a free-standing (111) film of 5 cation layers cut from cubic P-43m HfO2, at +3% biaxial strain, bare, held to its symmetry | r2SCAN+rVV10 (remark: not checked against measurements; keeps its phase only while its symmetry is held; the k-mesh can miss a band edge) | electron affinity (EA) based on the bulk conduction band edge, on the face with positive polarisation charge: 2.64 eV | Eea relative to the bulk conduction-band edge (negatively polarised face): 2.60 eV